Calculations on trigonal Hf1 Mo2 N3 [P-3m1] with LDA yield a density of states within about 0.2 eV of the Fermi level of 0.490 states/eV per atom.